Calculated properties

crystal & space group & system & lab value & functional & result \\
\hline
GaGe3As & R-3m & - & - & r²SCAN+D4 & mass density 5.31 g/cm^3; decomposition energy (negative if stable) 49 meV/atom \\
YPO4 & I-42m & temperature: 600 & - & Boltzmann equation in PET-MAD, on a structure that the potential relaxed and DFT didn't & relative coherence contribution to the lattice thermal conductivity at 600 K (BTE, machine-learned potential) 5 %; proportion of heat-carrying phonon scattering due to 4-phonon interactions at 600 K (Peierls-Boltzmann equation, machine-learning force field) 13 %; phonon MFP at 50% of cumulative κL at 600 K from the Boltzmann transport equation with an MLIP 10.5 nm \\
Tl3InMo2O8 & C2 & - & - & DFT-HSE06 & calculated smallest direct band-gap energy Eg,dir 3.17 eV; calculated band gap in the presence of spin-orbit coupling 3.07 eV \\
Cu2Ge & P4/nmm & - & - & DFT-PBEsol & magnetic moment per atom 0.00 Bohr magnetons per atom \\
Ta2Ni3P3 & Amm2 & - & - & DFT-PBEsol & mass density 9.71 g/cm^3; total density of states (TDOS) at EF 0.37 per eV per atom \\
RbN3 & Cmcm & - & - & evGW0 & calculated Eg 7.84 eV \\
PbGa2S4 & I-4 & - & - & DFT-r2SCAN & magnetic moment per atom 0.00 Bohr magnetons per atom \\
MoCoB4 & P-6m2 & - & - & DFT-r2SCAN & average volume per atom 8.6 Å^3/atom \\
BaNd2ZnO5 & I4/mcm & - & static permittivity 22.6 (ceramic, at 8.9 GHz) & DFT-r2SCAN & static dielectric constant κ 24.3 \\
LuBC & Cmcm & - & - & r²SCAN+rVV10 & total density of states (TDOS) at EF 0.167 per eV per atom \\
Tl2SrO2 & P-3m1 & - & - & DFT-r2SCAN & magnetic moment per atom 0.00 Bohr magnetons per atom \\
TiP-type HfAs & P63/mmc & - & - & DFT-PBEsol & electron–phonon coupling constant times mean square phonon energy 62 meV²; Allen–Dynes logarithmic average frequency 12.9 meV; μ₀H_c(0 K) 0 mT \\
KNa2MgP & P4/nmm & - & - & r²SCAN+rVV10 & enthalpy of formation -0.45 eV/atom \\
VMnFeNi & F-43m & - & - & DFT-r2SCAN & magnetic moment per atom 1.26 Bohr magnetons per atom \\
Pt2TeCl2 & Ibam & - & - & DFT-PBE & enthalpy of formation -0.42 eV/atom \\
YHgTlPb & P4_2/mmc & - & - & PBEsol, quasi-harmonic to first order & αL (directional mean, 300 K, PBEsol) 20.3 10⁻⁶/K; PBEsol Grüneisen parameter γ at 300 K 2.23; PBEsol temperature derivative of pressure at constant volume at 300 K 3.66 MPa/K \\